self-trapped-hole peroxide state (q = +2) in amorphous InGaZnO4 quenched at 3 K/ps, on atoms within a few Å of an O site at the top of the valence band, originally bonded to Ga at 1.86 Å, Zn at 2.01 Å, Ga at 2.08 Å, Zn at 2.16 Å by HSE06 hybrid DFT (remark: a learned potential made the glass; not checked against measurements, and a related check on crystals missed; one site in one model; includes a lasting rearrangement of the glass) => (2+/0) level's depth below the conduction band minimum 1.74 eV, (2+/0) level relative to the valence band maximum 0.82 eV
interstitial hydrogen in amorphous indium gallium zinc oxide (In:Ga:Zn = 2:3:1), sample #8, 174 atoms by r2SCAN meta-GGA (remark: a learned potential made the glass; not checked against measurements; the RPA puts such levels lower in energy) => E_CBM − ε(+1/-1) for the lowest-energy site at each q (hydride only at q = -1) -0.88 eV, defect level +1/-1 below EC (positive = below the CBM), with each charge state at its minimum-energy site -0.64 eV